Compound; Symmetry; Case; Method; Remark; Result
La2Bi12O14(TeO3)4TeSe2; Fmm2; -; r²SCAN+rVV10; -; bulk modulus B 61 GPa
MgCo2MnO6; R3; temperature: 300, mass of: Co, mass: 27.0; Boltzmann equation in r²SCAN+U, with Co's mass set to 27; without scattering by spins; "average lattice thermal conductivity at 300 K (BTE, r2SCAN+U) with the atomic mass of one element changed 34.05 W m-1 K-1; largest principal value of the r2SCAN+U BTE lattice thermal conductivity tensor at 300 K after mass substitution on one element 38.16 W m-1 K-1; lowest directional κL at 300 K (r2SCAN+U, phonon BTE, one element's mass altered) 31.99 W m-1 K-1; lattice thermal conductivity anisotropy ratio κ_max/κ_min at 300 K (BTE, r2SCAN+U, one element's mass changed) 1.19; mean lattice thermal conductivity κl at 300 K with all elements monoisotopic and one assigned a different mass (Boltzmann transport, r2SCAN with a Hubbard U) 34.56 W m-1 K-1; κL along a at 300 K (r2SCAN+U BTE, one element's mass changed) 31.99 W m-1 K-1"
GeOsSe; Pmn2_1; -; r²SCAN+rVV10; -; "G-modulus 114 GPa; elastic modulus 275 GPa"
CrCo20Sn2B6 (chromium cobalt tin boride); Fm-3m; -; r²SCAN; -; E_form -0.07 eV per atom